Within DFT (PBEsol), AlB2GaN4 (Cm) is found to have a formation energy of -0.9 eV per atom.
Within HSE06 hybrid DFT, C4Si3W (Amm2) is found to have a formation energy of 0.2 eV per atom.
Within r2SCAN+SOC, AlPtTi6 (Pm-3) is found to have a formation energy of -0.5 eV per atom.
Within DFT (PBEsol), Ru3Sc2Si3Zr (Amm2) is found to have a formation energy of -1.0 eV per atom.
Pt3S4Se2SnTe2 (Cm) was studied in rVV10, where its formation energy equals -0.4 eV per atom.
Within HSE06 hybrid DFT, Ag4Rh (I4/m) is found to have a formation energy of 0.2 eV per atom.
As measured, O2SSc2 (hexagonal, P63/mmc) has a formation enthalpy of -1828 kJ/mol (298 K). Within DFT (PBEsol), O2SSc2 (P-3m1) is found to have a formation energy of -3.1 eV per atom.
Within r2SCAN meta-GGA, La2NaS6Ta (P21/c) is found to have a formation energy of -1.9 eV per atom.
Within r2SCAN meta-GGA, Mo3PtTa4 (Pmmm) is found to have a formation energy of -0.3 eV per atom.
CuGeZr (I4/mmm) was studied in HSE06 hybrid DFT, where its formation energy equals -0.7 eV per atom.
Mg2PdIn (P4/mmm) was studied in r2SCAN+rVV10, where its formation energy equals -0.4 eV per atom.
Within PET-OMat-S (machine-learned potential), Cu2HgGeS2Te2 (Fmm2) is found to have a formation energy of -0.2 eV per atom.
Within DFT (PBEsol), AgAlSeTe (I212121) is found to have a formation energy of -0.4 eV per atom.
SrCdSSe (R3m) was studied in r2SCAN+D3(BJ)-ATM, where its formation energy equals -1.6 eV per atom.
Ag2CuSbSe4 (I-4) was studied in DFT-LDA, where its formation energy equals -0.1 eV per atom.
Fe2TiZr (P4/mmm) was studied in RPA@PBEsol (remark: doubtful: it includes the strain energy of another functional's geometry), where its formation energy equals -0.2 eV per atom.
InSSb2 (P-1) was studied in DFT (PBEsol), where its formation energy equals -0.2 eV per atom.
AgAsO4Sr (Cmcm) was studied in N12, where its formation energy equals -1.6 eV per atom.
Ag5MgSr (I-4m2) was studied in r2SCAN+D3(BJ)-ATM, where its formation energy equals -0.2 eV per atom.
Li2Na2P2Sr (R-3m) was studied in r2SCAN meta-GGA, where its formation energy equals -0.8 eV per atom.
Ag2Au4In (Cm) was studied in HSE06 hybrid DFT, where its formation energy equals -0.1 eV per atom.
Al2S2Se (Imm2) was studied in DFT (PBEsol), where its formation energy equals -1.0 eV per atom.
Within rVV10, Mg3Ni2Rh (P4/mmm) is found to have a formation energy of -0.3 eV per atom.
AsBa2LuO6 (Fm-3m) was studied in r2SCAN meta-GGA, where its formation energy equals -2.8 eV per atom.